Simulation summary

hexagonal In₉KNi₂ in No. 191 (+1% (112̄0) biaxial strain) was studied in PBEsol, where its strain normal to the (11-20) plane equals -0.778 %. Within MACE-MPA-0 (machine-learned potential), rhombohedral Co₃RuSi₄ in No. 146 (+1% (0001) biaxial strain) is found to have an energy relative to the unstrained cell of 2.804 meV/atom and a mean in-plane stress, positive in tension of 3.878 GPa. cubic NNb in No. 225 was studied in r2SCAN, where its density of states within about 0.2 eV of the Fermi level equals 0.468 states/eV per atom and its mean Fermi velocity equals 8.314 10⁵ m/s. trigonal AlGa₂P₃ in No. 156 (-0.5% (112̄0) biaxial strain) was studied in PBE, where its lattice constant a equals 3.881 Å, its lattice constant c equals 9.485 Å, its density equals 3.467 g/cm³, its mean distance to the nearest neighbour equals 2.373 Å, its shortest distance from Ga to its first shell of neighbours equals 2.373 Å and its longest distance from Ga to its first shell of neighbours equals 2.383 Å. hexagonal Ru₃SiSnY in No. 187 (+3.6% (0001) biaxial strain) was studied in PET-OMat-S (machine-learned potential), where its volume equals 19 Å³ per atom. Within r2SCAN, cubic AsGaNi in No. 216 is found to have a density of states within about 0.2 eV of the Fermi level of 0.308 states/eV per atom and a mean Fermi velocity of 6.957 10⁵ m/s. Within rev-vdW-DF2, rhombohedral AlGaO₃ in No. 161 (at 5 GPa) is found to have a hole mass (harmonic mean over directions) of 1.516 m_e. Within SevenNet-l3i5 (machine-learned potential), tetragonal GeO₈Si₂Sn in No. 119 is found to have a formation energy of -1.9 eV per atom.